## Ta2Co in I4/mcm
WC results
calculated band gap: 0.00 eV
experiment: band gap 0 eV (C16, a metal, no gap)

## Zr₂PO in No. 166, under 7.5 GPa
PBEsol results
density of states within about 0.2 eV of the Fermi level: 0.531 states/eV per atom
mean Fermi velocity: 5.367 10⁵ m/s